First-principles data

LDA gives a neutral antimony-on-germanium antisite defect (6-fold site) in GeBiSbTe4 in No. 3 (28-atom cell, μ_i = μ_i(pure element)) (remark: doubtful: it includes the strain energy of another functional's geometry) a formation energy of -0.1 eV.
PET-OMat-S (machine-learned potential) predicts that a neutral gallium vacancy defect (site 5 of 5) in Ga5N2P3 in No. 8 (30-atom cell, μ_i = μ_i(pure element)) has a formation energy of 2.9 eV.
HSE06 gives neutral hydrogen at an interstitial site in Ta2NbMoB4 in No. 38 (24-atom cell, μ_i = μ_i(pure element)) (remark: doubtful: it includes the strain energy of another functional's geometry) a formation energy of 0.9 eV.
HSE06 gives neutral interstitial gallium in AgGaTe2 in No. 115 (32-atom cell, μ_i = μ_i(pure element)) (remark: doubtful: it includes the strain energy of another functional's geometry) a formation energy of 1.6 eV.
rVV10 predicts that a neutral Sn-on-Nb antisite in NbSn2S6 in R-3 (36-atom cell, from the pure elements) has a formation energy of 1.9 eV.
SevenNet-l3i5 (machine-learned potential) gives a neutral silver vacancy defect (next to 8 Ag, 4 Mg and 2 Y) in MgY2Ag5 in No. 139 (32-atom cell, μ_i = μ_i(pure element)) a formation energy of 0.8 eV.
HSE06 gives a neutral Cu vacancy in Ru2NiCu in P2/m (32-atom cell, from the pure elements) (remark: doubtful: it includes the strain energy of another functional's geometry) a formation energy of 1.6 eV.
HSE06 predicts that a neutral palladium vacancy defect in MgPd3In3 in No. 166 (28-atom cell, μ_i = μ_i(pure element)) (remark: doubtful: it includes the strain energy of another functional's geometry) has a formation energy of 1.5 eV.